Calculations on the reaction Mo(C6H6)2(g) + 4 O3(g) → Mo(s) + C6H6(g) + 6 CO2(g) + 3 H2(g) with r²SCAN+rVV10//rev-vdW-DF2 (remark: this method missed its lab check, putting depositions too far uphill) yield a ΔE_el for the reaction of -31.83 eV, a ΔG at 200 °C with each gas at 1 bar of -35.31 eV, a ΔG at 300 °C with each gas at 1 bar of -35.97 eV and a ΔG at 400 °C with each gas at 1 bar of -36.64 eV. Calculations on the reaction RhCl(CO)2(g) → Rh(s) + 1/2 Cl2(g) + 2 CO(g) with RPBE//rev-vdW-DF2 (remark: this method missed its lab check, putting depositions too far uphill) yield a ΔE_el for the reaction of 1.70 eV, a ΔG at 200 °C with each gas at 1 bar of 0.77 eV, a ΔG at 300 °C with each gas at 1 bar of 0.59 eV and a ΔG at 400 °C with each gas at 1 bar of 0.42 eV. With rev-vdW-DF2, we obtain for the balanced reaction Ru(CO)5(g) + 5 N2O(g) ⟶ Ru(s) + 5 N2(g) + 5 CO2(g) (remark: this method missed its lab check, putting depositions too far uphill) a ΔE_el for the reaction of -13.93 eV, a ΔG at 200 °C with each gas at 1 bar of -16.43 eV, a ΔG at 300 °C with each gas at 1 bar of -16.92 eV and a ΔG at 400 °C with each gas at 1 bar of -17.41 eV. With RPBE//rev-vdW-DF2, we obtain for the reaction Ta((CH3)3CN)(N(CH3)2)3(g) + 4 SiH3Cl(g) → TaSi2(s) + CH3C(CH2)CH3(g) + 2 CH3NCH2(g) + 2 SiCl2(g) + 2 HCN(g) + 19/2 H2(g) (remark: this method missed its lab check, putting depositions too far uphill) a ΔE_el for the reaction of 8.00 eV, a ΔG at 200 °C with each gas at 1 bar of -0.70 eV, a ΔG at 300 °C with each gas at 1 bar of -2.22 eV and a ΔG at 400 °C with each gas at 1 bar of -3.77 eV. Calculations on the reaction 2 Rh(acac)(CO)2(g) + 9 AlH(CH3)2(g) → Rh2Al9(s) + 2 CH3CCC(CH3)O(g) + 8 C2H2(g) + 6 CO(g) + 49/2 H2(g) (acac: acetylacetonate) with RPBE//rev-vdW-DF2 (remark: this method missed its lab check, putting depositions too far uphill) yield a ΔE_el for the reaction of 25.82 eV, a ΔG at 200 °C with each gas at 1 bar of 5.54 eV, a ΔG at 300 °C with each gas at 1 bar of 2.14 eV and a ΔG at 400 °C with each gas at 1 bar of -1.28 eV. With optB88-vdW//rev-vdW-DF2, we obtain for the reaction Ir(CH2CHCHCH2)Cp(g) + 1/4 N2H4(g) → Ir(s) + CpH(g) + CH2CHCHCH2(g) + 1/4 N2(g) (remark: this method missed its lab check, putting depositions too far uphill) a ΔE_el for the reaction of -0.81 eV, a ΔG at 200 °C with each gas at 1 bar of -1.78 eV, a ΔG at 300 °C with each gas at 1 bar of -1.96 eV and a ΔG at 400 °C with each gas at 1 bar of -2.14 eV. Calculations on the reaction RhF6(g) + Al(CH3)3(g) + 3 H2(g) → RhAl(s) + 3 CH3(g) + 6 HF(g) with r²SCAN+rVV10//rev-vdW-DF2 (remark: this method missed its lab check, putting depositions too far uphill) yield a ΔE_el for the reaction of -4.76 eV, a ΔG at 200 °C with each gas at 1 bar of -7.41 eV, a ΔG at 300 °C with each gas at 1 bar of -7.99 eV and a ΔG at 400 °C with each gas at 1 bar of -8.55 eV. Calculations on the reaction Ru(Me-amd)2(CO)2(g) + 2 SiH3Cl(g) → RuSi(s) + 2 CH3NCCH2(g) + SiCl2(g) + 2 HCN(g) + 2 CO(g) + 6 H2(g) (Me-amd: N,N'-dimethylacetamidinate) with optB88-vdW//rev-vdW-DF2 (remark: this method missed its lab check, putting depositions too far uphill) yield a ΔE_el for the reaction of 9.00 eV, a ΔG at 200 °C with each gas at 1 bar of 1.14 eV, a ΔG at 300 °C with each gas at 1 bar of -0.24 eV and a ΔG at 400 °C with each gas at 1 bar of -1.63 eV. Calculations on the reaction 2 TaCl5(g) + 13/2 [AlH(CH3)2]2(g) → Ta2Al(s) + 5 Al(CH3)3(g) + 4 Al(CH3)2Cl(g) + 3 Al(CH3)Cl2(g) + 13/2 H2(g) with r²SCAN+rVV10//rev-vdW-DF2 (remark: this method missed its lab check, putting depositions too far uphill) yield a ΔE_el for the reaction of 0.48 eV, a ΔG at 200 °C with each gas at 1 bar of -7.11 eV, a ΔG at 300 °C with each gas at 1 bar of -8.57 eV and a ΔG at 400 °C with each gas at 1 bar of -10.04 eV. With rev-vdW-DF2, we obtain for the reaction Sc(Me-amd)3(g) + 3 Al(C2H5)3(g) → Al3Sc(s) + 3 CH3CHNCH3(g) + 9 C2H4(g) + 3 HCN(g) + 6 H2(g) (Me-amd: N,N'-dimethylacetamidinate) (remark: this method missed its lab check, putting depositions too far uphill) a ΔE_el for the reaction of 16.09 eV, a ΔG at 200 °C with each gas at 1 bar of 3.20 eV, a ΔG at 300 °C with each gas at 1 bar of 0.92 eV and a ΔG at 400 °C with each gas at 1 bar of -1.33 eV. Calculations on the reaction Al(CH3)3(g) → 1/4 Al4C3(s) + 9/4 CH4(g) with r²SCAN+rVV10//rev-vdW-DF2 (remark: this method missed its lab check, putting depositions too far uphill) yield a ΔE_el for the reaction of -1.71 eV, a ΔG at 200 °C with each gas at 1 bar of -2.04 eV, a ΔG at 300 °C with each gas at 1 bar of -2.11 eV and a ΔG at 400 °C with each gas at 1 bar of -2.17 eV. With rev-vdW-DF2, we obtain for the reaction Rh(s) + RhF6(g) → 2 RhF3(s) (remark: this method missed its lab check, putting depositions too far uphill) a ΔE_el for the reaction of -3.86 eV, a ΔG at 200 °C with each gas at 1 bar of -2.72 eV, a ΔG at 300 °C with each gas at 1 bar of -2.49 eV and a ΔG at 400 °C with each gas at 1 bar of -2.27 eV. With optB88-vdW//rev-vdW-DF2, we obtain for the reaction WOF4(g) + 4 SiH3CH3(g) → WSi2(s) + 2 SiF2(g) + CO(g) + 15/2 H2(g) + 3 CH3(g) (remark: this method missed its lab check, putting depositions too far uphill) a ΔE_el for the reaction of 8.09 eV, a ΔG at 200 °C with each gas at 1 bar of 2.04 eV, a ΔG at 300 °C with each gas at 1 bar of 0.97 eV and a ΔG at 400 °C with each gas at 1 bar of -0.11 eV. With rev-vdW-DF2, we obtain for the reaction Ir(EtCp)(cod)(g) + Al(CH3CH(CH2)CH3)3(g) → IrAl(s) + cyclo[C(CCH2)CHCHCHCH](g) + 1/2 CH2CHCCH(g) + 6 CH3CCH(g) + 8 H2(g) (cod: 1,5-cyclooctadiene) (remark: this method missed its lab check, putting depositions too far uphill) a ΔE_el for the reaction of 17.59 eV, a ΔG at 200 °C with each gas at 1 bar of 5.37 eV, a ΔG at 300 °C with each gas at 1 bar of 3.30 eV and a ΔG at 400 °C with each gas at 1 bar of 1.22 eV. Calculations on the reaction Co(iPr-amd)2(g) + 2 SiH2Cl2(g) → CoSi2(s) + 2 CH3CCH(g) + 4 CH3CN(g) + C2H4(g) + 5 H2(g) + 4 HCl(g) (iPr-amd: N,N'-diisopropylacetamidinate) with r²SCAN+rVV10//rev-vdW-DF2 (remark: this method missed its lab check, putting depositions too far uphill) yield a ΔE_el for the reaction of 13.69 eV, a ΔG at 200 °C with each gas at 1 bar of 2.79 eV, a ΔG at 300 °C with each gas at 1 bar of 0.89 eV and a ΔG at 400 °C with each gas at 1 bar of -1.02 eV. With r²SCAN+rVV10//rev-vdW-DF2, we obtain for the reaction 20 Mo(s) + Mo((CH3)3CN)2Cl2(g) → MoCl2(s) + 8 Mo2C(s) + 2 Mo2N(s) + 9 H2(g) (remark: this method missed its lab check, putting depositions too far uphill) a ΔE_el for the reaction of -2.40 eV, a ΔG at 200 °C with each gas at 1 bar of -8.78 eV, a ΔG at 300 °C with each gas at 1 bar of -9.65 eV and a ΔG at 400 °C with each gas at 1 bar of -10.56 eV.